Computed values

Crystal & Case & Method & Remark & Result \\
\hline
amorphous Ga-Zn-O with Ga:Zn = 1:5 & Ga atom (bonded to 4 O; 3.68 Å from the defect) at interstitial H (charge +1; as a hydroxyl; nearest metals Zn at 2.4 Å, Zn at 2.6 Å, Zn at 3.1 Å, Ga at 3.1 Å and Zn at 3.1 Å) & r2SCAN & not checked against measurements; a learned potential made the glass; without the cell's charged background, about 0.2 eV higher per unit of positive charge; with the core hole its sign may differ & Ga 1s XPS binding energy shift (initial-state approximation) referenced to the mean of all Ga sites in the defect-free film -0.22 eV; initial-state Ga 1s core-level shift (CLS) from the same atom's binding energy in the pristine structure 0.00 eV \\
melt-quenched amorphous InGaZnO$_4$ (quench rate 3 K/ps) & Ga atom (with a share of the trapped electrons; neighbours O at 1.85, 1.90 and 1.90 Å; nearest metal Zn at 2.71 Å; 1.59 Å from the defect) at an O vacancy (charge 0; the missing O was bonded to 1 In, 1 Ga and 1 Zn; nearest metals Ga at 1.6 Å, Zn at 1.6 Å, In at 1.9 Å, Ga at 3.5 Å and Ga at 3.6 Å) & r2SCAN & not checked against measurements; a learned potential made the glass; with the core hole its sign may differ & Ga 1s XPS binding energy shift (initial-state approximation) referenced to the mean of all Ga sites in the defect-free film 0.43 eV; initial-state Ga 1s core-level shift (CLS) from the same atom's binding energy in the pristine structure 0.34 eV \\
amorphous In-Ga-Zn oxide (In:Ga:Zn = 3:2:1) & Ga atom (bonded to 4 O; 3.45 Å from the defect) at interstitial H (charge -1; as H on metal; nearest metals Zn at 1.7 Å, In at 2.0 Å, Ga at 3.0 Å, In at 3.3 Å and Zn at 3.4 Å) & r2SCAN & not checked against measurements; a learned potential made the glass; usually not the lowest form at this charge; includes a lasting rearrangement of the glass; without the cell's charged background, about 0.2 eV higher per unit of positive charge; with the core hole its sign may differ & Ga 1s XPS binding energy shift (initial-state approximation) referenced to the mean of all Ga sites in the defect-free film -0.04 eV; initial-state Ga 1s core-level shift (CLS) from the same atom's binding energy in the pristine structure -0.17 eV \\
amorphous Ga-Zn oxide (Ga:Zn = 5:1) & Ga atom (bonded to 4 O; 2.64 Å from the defect) at an O vacancy (charge +2; the missing O was bonded to 3 Ga and 1 Zn; nearest metals Zn at 2.3 Å, Ga at 2.4 Å, Ga at 2.5 Å, Ga at 2.6 Å and Ga at 3.2 Å) & r2SCAN & not checked against measurements; a learned potential made the glass; includes a lasting rearrangement of the glass; without the cell's charged background, about 0.2 eV higher per unit of positive charge; with the core hole its sign may differ & Ga 1s XPS binding energy shift (initial-state approximation) referenced to the mean of all Ga sites in the defect-free film 0.31 eV; initial-state Ga 1s core-level shift (CLS) from the same atom's binding energy in the pristine structure 0.13 eV \\
amorphous phase of In-Ga-Zn-O with 1:4:1 cation stoichiometry & Ga atom (bonded to 5 O; 3.35 Å from the defect) at interstitial H (charge -1; as H on metal; nearest metals Ga at 1.7 Å, Zn at 1.8 Å, Ga at 2.8 Å, Ga at 3.0 Å and Ga at 3.1 Å) & r2SCAN & not checked against measurements; a learned potential made the glass; usually not the lowest form at this charge; without the cell's charged background, about 0.2 eV higher per unit of positive charge; with the core hole its sign may differ & Ga 1s XPS binding energy shift (initial-state approximation) referenced to the mean of all Ga sites in the defect-free film -0.32 eV; initial-state Ga 1s core-level shift (CLS) from the same atom's binding energy in the pristine structure -0.09 eV \\
amorphous phase of In-Ga-Zn-O with 2:1:3 cation stoichiometry & Ga atom (bonded to 4 O; 3.21 Å from the defect) at an O vacancy (charge +2; the missing O was bonded to 1 Ga and 3 Zn; nearest metals Zn at 2.2 Å, Ga at 2.2 Å, Zn at 2.2 Å, Zn at 2.6 Å and Ga at 3.2 Å) & r2SCAN & not checked against measurements; a learned potential made the glass; includes a lasting rearrangement of the glass; without the cell's charged background, about 0.2 eV higher per unit of positive charge; with the core hole its sign may differ & Ga 1s XPS binding energy shift (initial-state approximation) referenced to the mean of all Ga sites in the defect-free film 0.28 eV; initial-state Ga 1s core-level shift (CLS) from the same atom's binding energy in the pristine structure 0.02 eV \\
amorphous In-Ga-O with In:Ga = 1:5 & Ga atom (bonded to 4 O; to 5 O without the defect; 2.16 Å from the defect) at an O vacancy with two H 4.0 and 5.8 Å away (charge +2; as one H on metal and a hydroxyl; the missing O was bonded to 3 Ga; the metals nearest to the vacant site are Ga at 2.1 Å, Ga at 2.2 Å, Ga at 2.6 Å, Ga at 2.8 Å and Ga at 3.0 Å) & r2SCAN & not checked against measurements; a learned potential made the glass; includes a lasting rearrangement of the glass; without the cell's charged background, about 0.2 eV higher per unit of positive charge; with the core hole its sign may differ & Ga 1s XPS binding energy shift (initial-state approximation) referenced to the mean of all Ga sites in the defect-free film 0.51 eV; initial-state Ga 1s core-level shift (CLS) from the same atom's binding energy in the pristine structure 0.10 eV \\
amorphous Ga-Zn-O with Ga:Zn = 1:2 & Ga atom (bonded to 4 O; 3.89 Å from the defect) at interstitial H (charge +1; as a hydroxyl; nearest metals Ga at 2.3 Å, Zn at 2.4 Å, Ga at 2.4 Å, Ga at 2.6 Å and Zn at 2.7 Å) & r2SCAN & not checked against measurements; a learned potential made the glass; without the cell's charged background, about 0.2 eV higher per unit of positive charge; with the core hole its sign may differ & Ga 1s XPS binding energy shift (initial-state approximation) referenced to the mean of all Ga sites in the defect-free film 0.15 eV; initial-state Ga 1s core-level shift (CLS) from the same atom's binding energy in the pristine structure 0.04 eV \\
amorphous phase of In-Ga-Zn-O with 5:1:6 cation stoichiometry & Ga atom (bonded to 4 O; 3.61 Å from the defect) at an O vacancy (charge 0; the missing O was bonded to 3 In; nearest metals In at 1.5 Å, In at 2.2 Å, In at 2.6 Å, In at 3.5 Å and Zn at 3.5 Å) & r2SCAN & not checked against measurements; a learned potential made the glass; includes a lasting rearrangement of the glass; with the core hole its sign may differ & Ga 1s XPS binding energy shift (initial-state approximation) referenced to the mean of all Ga sites in the defect-free film 0.35 eV; initial-state Ga 1s core-level shift (CLS) from the same atom's binding energy in the pristine structure 0.09 eV \\
amorphous Ga-Zn-O with Ga:Zn = 2:1 & Ga atom (bonded to 4 O; 3.29 Å from the defect) at an O vacancy with one H 2.6 Å away (charge -1; as H on metal; the missing O was bonded to 3 Ga; the metals nearest to the vacant site are Ga at 1.4 Å, Ga at 1.6 Å, Ga at 2.2 Å, Ga at 3.4 Å and Zn at 3.4 Å) & r2SCAN & not checked against measurements; a learned potential made the glass; metals trap two of the electrons; without the cell's charged background, about 0.2 eV higher per unit of positive charge; with the core hole its sign may differ & Ga 1s XPS binding energy shift (initial-state approximation) referenced to the mean of all Ga sites in the defect-free film -0.24 eV; initial-state Ga 1s core-level shift (CLS) from the same atom's binding energy in the pristine structure -0.41 eV \\
amorphous Ga-Zn-O with Ga:Zn = 1:1 & Ga atom (bonded to 4 O; to 5 O without the defect; 2.23 Å from the defect) at an O vacancy (charge +2; the missing O was bonded to 1 Ga and 3 Zn; nearest metals Ga at 2.2 Å, Zn at 2.7 Å, Zn at 2.8 Å, Zn at 2.8 Å and Zn at 3.1 Å) & r2SCAN & not checked against measurements; a learned potential made the glass; includes a lasting rearrangement of the glass; without the cell's charged background, about 0.2 eV higher per unit of positive charge; with the core hole its sign may differ & Ga 1s XPS binding energy shift (initial-state approximation) referenced to the mean of all Ga sites in the defect-free film 0.42 eV; initial-state Ga 1s core-level shift (CLS) from the same atom's binding energy in the pristine structure 0.51 eV \\
amorphous In-Ga-Zn oxide (In:Ga:Zn = 3:1:1) & Ga atom (neighbours O at 1.81, 1.82, 1.89 and 1.95 Å; nearest metal In at 3.00 Å), defect-free, quenched sample 6 & r2SCAN & not checked against measurements; a learned potential made the glass & Ga 1s XPS binding energy shift (initial-state approximation) referenced to the mean of all Ga sites in the defect-free film 0.36 eV \\
amorphous phase of In-Ga-Zn-O with 3:1:2 cation stoichiometry & Ga atom (bonded to 4 O; 3.43 Å from the defect) at an O vacancy holding one H (charge -1; as H on metal; the missing O was bonded to 1 In and 2 Zn; nearest metals Zn at 1.8 Å, Zn at 2.0 Å, In at 2.1 Å, In at 3.3 Å and Ga at 3.4 Å) & r2SCAN & not checked against measurements; a learned potential made the glass; it may ionize in a larger cell; metals trap two of the electrons, and in HSE06 such forms are almost never as stable as charge +1; without the cell's charged background, about 0.2 eV higher per unit of positive charge; with the core hole its sign may differ & Ga 1s XPS binding energy shift (initial-state approximation) referenced to the mean of all Ga sites in the defect-free film 0.24 eV; initial-state Ga 1s core-level shift (CLS) from the same atom's binding energy in the pristine structure -0.04 eV \\
amorphous phase of In-Ga-Zn-O with 1:1:4 cation stoichiometry & Ga atom (bonded to 4 O; 3.71 Å from the defect) at an O vacancy (charge 0; the missing O was bonded to 1 Ga and 2 Zn; nearest metals Ga at 1.5 Å, Zn at 1.7 Å, Zn at 2.2 Å, Zn at 3.1 Å and Zn at 3.2 Å) & r2SCAN & not checked against measurements; a learned potential made the glass; with the core hole its sign may differ & Ga 1s XPS binding energy shift (initial-state approximation) referenced to the mean of all Ga sites in the defect-free film 0.29 eV; initial-state Ga 1s core-level shift (CLS) from the same atom's binding energy in the pristine structure 0.12 eV \\
Ga$_2$O$_3$ (amorphous) & Ga atom (bonded to 5 O; 3.93 Å from the defect) at interstitial H (charge -1; as H on metal; nearest metals Ga at 1.6 Å, Ga at 2.8 Å, Ga at 2.9 Å, Ga at 3.0 Å and Ga at 3.2 Å) & r2SCAN & not checked against measurements; a learned potential made the glass; usually not the lowest form at this charge; without the cell's charged background, about 0.2 eV higher per unit of positive charge; with the core hole its sign may differ & Ga 1s XPS binding energy shift (initial-state approximation) referenced to the mean of all Ga sites in the defect-free film 0.03 eV; initial-state Ga 1s core-level shift (CLS) from the same atom's binding energy in the pristine structure -0.16 eV \\
amorphous In-Ga oxide (In:Ga = 1:2) & Ga atom (bonded to 5 O; 3.86 Å from the defect) at an O vacancy (charge 0; the missing O was bonded to 3 Ga; nearest metals Ga at 1.5 Å, In at 2.2 Å, Ga at 2.8 Å, Ga at 2.9 Å and Ga at 3.4 Å) & r2SCAN & not checked against measurements; a learned potential made the glass; with the core hole its sign may differ & Ga 1s XPS binding energy shift (initial-state approximation) referenced to the mean of all Ga sites in the defect-free film -0.09 eV; initial-state Ga 1s core-level shift (CLS) from the same atom's binding energy in the pristine structure 0.04 eV \\
amorphous In-Ga-O with In:Ga = 1:1 & Ga atom (bonded to 4 O; 3.30 Å from the defect) at interstitial H (charge -1; as a hydroxyl; nearest metals In at 2.4 Å, Ga at 2.6 Å, In at 2.8 Å, Ga at 3.1 Å and Ga at 3.3 Å) & r2SCAN & not checked against measurements; a learned potential made the glass; metals trap two of the electrons, and in HSE06 such forms are almost never as stable as charge +1; without the cell's charged background, about 0.2 eV higher per unit of positive charge; with the core hole its sign may differ & Ga 1s XPS binding energy shift (initial-state approximation) referenced to the mean of all Ga sites in the defect-free film -0.23 eV; initial-state Ga 1s core-level shift (CLS) from the same atom's binding energy in the pristine structure -0.16 eV \\
amorphous phase of In-Ga-Zn-O with 1:3:6 cation stoichiometry & Ga atom (neighbours O at 1.86, 1.86, 1.87 and 1.90 Å; nearest metal Zn at 2.76 Å; 1.98 Å from the defect) at an O vacancy (charge +2; the missing O was bonded to 2 Ga and 1 Zn; nearest metals Ga at 2.0 Å, Zn at 2.5 Å, Zn at 3.1 Å, Ga at 3.2 Å and Zn at 3.4 Å) & r2SCAN & not checked against measurements; a learned potential made the glass; includes a lasting rearrangement of the glass; without the cell's charged background, about 0.2 eV higher per unit of positive charge; with the core hole its sign may differ & Ga 1s XPS binding energy shift (initial-state approximation) referenced to the mean of all Ga sites in the defect-free film 0.61 eV; initial-state Ga 1s core-level shift (CLS) from the same atom's binding energy in the pristine structure 0.83 eV \\
amorphous phase of In-Ga-Zn-O with 2:1:1 cation stoichiometry & Ga atom (bonded to 4 O; to 5 O without the defect; 2.37 Å from the defect) at an O vacancy (charge +2; the missing O was bonded to 3 In and 1 Ga; nearest metals In at 2.2 Å, In at 2.3 Å, Ga at 2.4 Å, In at 2.5 Å and In at 3.3 Å) & r2SCAN & not checked against measurements; a learned potential made the glass; without the cell's charged background, about 0.2 eV higher per unit of positive charge; with the core hole its sign may differ & Ga 1s XPS binding energy shift (initial-state approximation) referenced to the mean of all Ga sites in the defect-free film 0.70 eV; initial-state Ga 1s core-level shift (CLS) from the same atom's binding energy in the pristine structure 0.50 eV \\